First-principles data

formula & system & method & remark & result \\
\hline
amorphous In-Ga-Zn-O (In:Ga:Zn = 1:2:1) & O atom (bonded to 3 In and 1 Ga; 3.02 Å from the defect) at an O vacancy (charge 0; the missing O was bonded to 1 In, 2 Ga and 1 Zn; nearest metals In at 1.4 Å, Ga at 1.8 Å, Zn at 2.5 Å, Ga at 2.5 Å and Ga at 3.5 Å) & r2SCAN & such values missed their lab check; a learned potential made the glass; the sign means little, as η is near 1 & quadrupole coupling C_Q of ¹⁷O -2.15 MHz; field-gradient asymmetry η 0.96 \\
amorphous InGaZnO4 & O atom (bonded to 2 In and 1 Ga; 2.95 Å from the defect) at interstitial H (charge -1; as a hydroxyl; nearest metals Ga at 2.4 Å, Zn at 2.7 Å, In at 2.7 Å, Ga at 2.9 Å and Ga at 3.0 Å) & r2SCAN & such values missed their lab check; a learned potential made the glass; metals trap two of the electrons, and in HSE06 such forms are almost never as stable as charge +1; includes a lasting rearrangement of the glass & quadrupole coupling C_Q of ¹⁷O 4.83 MHz; field-gradient asymmetry η 0.71 \\
amorphous In-Ga-Zn-O (In:Ga:Zn = 1:1:2) & O atom (bonded to 2 In, 1 Ga and 1 Zn at 1.87 to 2.44 Å), defect-free, quenched sample 5 & r2SCAN & such values missed their lab check; a learned potential made the glass & quadrupole coupling C_Q of ¹⁷O 4.77 MHz; field-gradient asymmetry η 0.58 \\
amorphous In-Ga-Zn oxide (In:Ga:Zn = 2:2:1) & O atom (bonded to 1 In and 2 Ga; 3.12 Å from the defect) at interstitial H (charge +1; as a hydroxyl; nearest metals Ga at 2.4 Å, In at 2.6 Å, In at 2.7 Å, In at 3.0 Å and Ga at 3.3 Å) & r2SCAN & such values missed their lab check; a learned potential made the glass; includes a lasting rearrangement of the glass & quadrupole coupling C_Q of ¹⁷O 5.41 MHz; field-gradient asymmetry η 0.08 \\
amorphous In-Ga-Zn-O (In:Ga:Zn = 3:1:1) & O atom (bonded to 2 In, 1 Ga and 1 Zn; 2.22 Å from the defect) at an O vacancy holding one H (charge -1; as H on metal; the missing O was bonded to 2 In and 2 Zn; nearest metals Ga at 1.6 Å, In at 1.6 Å, Zn at 2.1 Å, Ga at 3.2 Å and Zn at 3.4 Å) & HSE06 on r²SCAN geometries & such values missed their lab check; a learned potential made the glass; it may ionize in a larger cell; metals trap two of the electrons, and in HSE06 such forms are almost never as stable as charge +1 & quadrupole coupling C_Q of ¹⁷O 2.72 MHz \\
In-Zn-O in the amorphous phase (In:Zn at. ratio 1:1) & O atom (bonded to 3 In; 3.77 Å from the defect) at an O vacancy (charge 0; the missing O was bonded to 2 In and 1 Zn; nearest metals Zn at 1.7 Å, In at 1.7 Å, In at 2.1 Å, In at 3.2 Å and In at 3.4 Å) & r2SCAN & such values missed their lab check; a learned potential made the glass & quadrupole coupling C_Q of ¹⁷O 5.37 MHz; field-gradient asymmetry η 0.51 \\
Ga$_2$O$_3$ with an amorphous structure & O atom (bonded to 3 Ga; 3.01 Å from the defect) at interstitial H (charge -1; as H on metal; nearest metals Ga at 1.6 Å, Ga at 2.4 Å, Ga at 2.6 Å, Ga at 2.9 Å and Ga at 2.9 Å) & HSE06 on r²SCAN geometries & such values missed their lab check; a learned potential made the glass; the structure isn't a minimum in HSE06; usually not the lowest form at this charge & quadrupole coupling C_Q of ¹⁷O 5.92 MHz \\
amorphous In-Ga-Zn oxide (In:Ga:Zn = 4:1:1) & O atom (bonded to 3 In; 3.55 Å from the defect) at an O vacancy (charge 0; the missing O was bonded to 3 In and 1 Zn; nearest metals In at 1.9 Å, In at 2.0 Å, In at 2.4 Å, Zn at 2.7 Å and Ga at 3.6 Å) & LAK on r²SCAN geometries & such values missed their lab check; a learned potential made the glass; it may ionize in a larger cell; the sign means little, as η is near 1 & quadrupole coupling C_Q of ¹⁷O 4.52 MHz \\
amorphous In-Ga-Zn-O (In:Ga:Zn = 10:1:1) & O atom (bonded to 4 In at 2.21 to 2.23 Å), defect-free, quenched sample 4 & r2SCAN & such values missed their lab check; a learned potential made the glass & quadrupole coupling C_Q of ¹⁷O 2.56 MHz; field-gradient asymmetry η 0.70 \\
amorphous In-Zn oxide (In:Zn = 1:3) & O atom (bonded to 1 In and 4 Zn; 3.90 Å from the defect) at interstitial H (charge +1; as a hydroxyl; nearest metals Zn at 2.3 Å, Zn at 2.4 Å, Zn at 2.4 Å, Zn at 2.6 Å and Zn at 2.6 Å) & HSE06 on r²SCAN geometries & such values missed their lab check; a learned potential made the glass & quadrupole coupling C_Q of ¹⁷O -2.18 MHz \\